crystal & symmetry & case & method & result \\
\hline
akimotoite (MgO3Si) & - & Au(Si), 12.5% Au & r²SCAN & M_tot per cell 1 Bohr magnetons; highest spin moment of any atom 0.377 Bohr magnetons \\
Au5CuSn4(110) slab & I4, #79 & 11.8 Å film & GGA-PBEsol & calculated energy gap 0.0 eV \\